With DFT (r2SCAN), we obtain for the Ti₂Se₃(0001) surface (R-3, No. 148) (outermost layer a half-occupied layer of Ti, subsurface 3 Se) a tensile surface stress averaged over directions of -0.5 N/m.

Calculations on the MgIrF₆(01-12) surface (R-3, No. 148) (outermost layer a half-occupied layer of F, subsurface 2 F and MgIr) with DFT (r2SCAN) yield an outer atoms move out from slab middle (F) of 0.07 Å.

Calculations on the VAu₄(121) surface (I4/m, No. 87) (outermost layer VAu₄, subsurface VAu₄) with DFT (r2SCAN) yield a tensile surface stress averaged over directions of 3.0 N/m.

Calculations on the hexagonal InGaO₃(10-11) surface (P6₃/mmc, No. 194) (outermost layer a half-occupied layer of In, subsurface 2 O, from the bulk band edges) with DFT (r2SCAN) yield an electron affinity of 3.96 eV.

Calculations on a vacancy of Hf next to interstitial H in monoclinic HfO2 (P21/c) with PBE0 (remark: the host may rearrange around v_Hf–H_i(+1); the host may rearrange around v_Hf(0)) yield a binding energy (positive if they attract) (v_Hf(0) + H_i(+1) → v_Hf–H_i(+1)) of 0.85 eV.

With DD-RSH-CAM, we obtain for a cadmium self-interstitial in CdCN₂ (R-3m, No. 166) (remark: further charges may be stable) a transition level above valence band (+2/0) of 1.80 eV and a transition level below conduction band (+2/0) of 2.78 eV.

With hybrid DFT (HSE06), we obtain for the selenium–titanium complex (Se_S–Ti_Mo) in 2H-MoS₂ (remark: shallow levels aren't counted) a highest stable charge of 0 e and a lowest stable charge of -2 e.

Calculations on the tin–vacancy complex (Sn_Zn–V_Zn) in ZnO with hybrid DFT (HSE06) yield a transition level above valence band (+2/+1) of 0.06 eV, a transition level below conduction band (+2/+1) of 2.47 eV, a transition level above valence band (+1/0) of 0.47 eV and a transition level below conduction band (+1/0) of 2.06 eV.

Calculations on a vacancy on the oxygen sublattice in Sc₂W₃O₁₂ (Pbcn, No. 60) (site 8d at 0.24 0.32 0.49, in the growth that favours it most) with r2SCAN with HSE06 band edges yield a formation energy with Fermi level at valence band top (charge +2) of -4.34 eV, a formation energy with Fermi level at valence band top (charge +1) of -0.78 eV, a formation energy with Fermi level at valence band top (charge 0) of 2.89 eV, a formation energy with Fermi level at valence band top (charge -1) of 8.81 eV and a formation energy with Fermi level at valence band top (charge -2) of 15.04 eV.

With r2SCAN+rVV10 with HSE06 band edges, we obtain for selenium incorporated on the arsenic sublattice in Ba₃Si₂As₄ (C2/c, No. 15) (site 8f at 0.24 0.43 0.25) a transition level above valence band (+1/0) of 1.31 eV and a transition level below conduction band (+1/0) of 0.02 eV.

With r2SCAN with HSE06 band edges, we obtain for a selenium self-interstitial in CuInZrSe₃ (Cmcm, No. 63) (remark: further charges may be stable) a zero phonon line (hole capture at charge -2) of 0.60 eV, a relaxation energy (hole capture at charge -2) of 0.42 eV, a mean phonon energy (hole capture at charge -2) of 12 meV and a classical barrier to nonradiative capture (hole capture at charge -2) of 0.02 eV.

With r2SCAN with HSE06 band edges, we obtain for interstitial Ge in chalcopyrite ZnGeP2 (I-42d) a unpaired electrons (charge +2) of 0.00, a unpaired electrons (charge 0) of 0.00, a unpaired electrons (charge -1) of 1 and a unpaired electrons (charge -2) of 0.00.

Calculations on a bismuth antisite on the barium site in monoclinic Ba₂BiTaO₆ with r2SCAN with HSE06 band edges (remark: further charges may be stable; The perfect crystal gains by a distortion that a defect or a carrier set off in another calculation, so it is probably unstable at 0 K, and these numbers are for the undistorted form) yield a transition level above valence band (+3/+1) of 0.44 eV, a transition level below conduction band (+3/+1) of 3.09 eV, a transition level above valence band (+1/-3) of 2.08 eV and a transition level below conduction band (+1/-3) of 1.45 eV.

Calculations on the magnesium interstitial in monoclinic Ga₂O₃ with r2SCAN with HSE06 band edges (remark: further charges may be stable) yield a transition level above valence band (+2/+1) of 4.06 eV, a transition level below conduction band (+2/+1) of 0.12 eV and a transition level below conduction band (+1/0) of 0.03 eV.

Calculations on zirconium incorporated on the scandium sublattice in ScTaO₄ (Pnc2, No. 30) (in the growth that favours it most) with r2SCAN with HSE06 band edges (remark: further charges may be stable) yield a formation energy with Fermi level at valence band top (charge +1) of -4.16 eV and a formation energy with Fermi level at valence band top (charge 0) of 0.56 eV.

With DFT (r2SCAN), we obtain for the (111) surface of LiCo2Ge (Fm-3m) (ending in half a plane of Li over Co) a surface energy of 1.60 J/m².

With r2SCAN+rVV10 with HSE06 band edges, we obtain for indium incorporated on the cadmium sublattice in stannite Cu₂CdSiTe₄ a unpaired electrons (charge +1) of 0.00, a unpaired electrons (charge 0) of 1 and a unpaired electrons (charge -1) of 0.00.

With hybrid DFT (HSE06), we obtain for nitrogen incorporated on the selenium sublattice in RuAsSe (P2₁, No. 4) (site 2a at 0.16 0.37 0.57) a transition level above valence band (+1/0) of 0.38 eV, a transition level below conduction band (+1/0) of 1.31 eV, a transition level above valence band (0/-1) of 0.53 eV and a transition level below conduction band (0/-1) of 1.16 eV.

With PBE0, we obtain for the aluminum–titanium complex (Al_Hf–Ti_Hf) in ordered Hf₀.₅Zr₀.₅O₂ (Pc, No. 7) (an ordered alloy) (remark: Al_Hf–Ti_Hf(+1) can rearrange into a lower defect; Al_Hf–Ti_Hf can rearrange into a lower defect; the host may rearrange around Al_Hf–Ti_Hf(+1)) a transition level above valence band (+1/0) of 1.01 eV.

Calculations on the In₂O₃(010) surface (Pbca, No. 61) (outermost layer O, subsurface O and O) with DFT (r2SCAN) yield a surface energy of 1.39 J/m².

Calculations on the (101) surface of RhTaO4 (I41md) (ending in half a plane of Rh over O, from the bulk band edges) with DFT (r2SCAN) yield an electron affinity of 4.43 eV.

Calculations on a random alloy of Nb₀.₂₅Hf₀.₇₅B₂ (P6/mmm, No. 191) with DFT (r2SCAN) yield an energy of formation of -0.99 eV per atom.

With hybrid DFT (HSE06), we obtain for the CuP₂(001) surface (P2₁/c, No. 14) (outermost layer CuP, subsurface P, from the bulk band edges) an ionization potential of 5.37 eV.

Calculations on nitrogen incorporated on the oxygen sublattice in C₁₆H₁₆O₅S (P-1, No. 2) (site 2i at 0.38 0.75 0.55) with r2SCAN+rVV10 with HSE06 band edges yield a zero phonon line (hole capture at charge -1) of 2.82 eV, a relaxation energy (hole capture at charge -1) of 0.32 eV, a mean phonon energy (hole capture at charge -1) of 114 meV, a classical barrier to nonradiative capture (hole capture at charge -1) of 4.79 eV, an emission peak if radiative (hole capture at charge -1) of 2.49 eV and an emission width at 300 K (hole capture at charge -1) of 0.46 eV.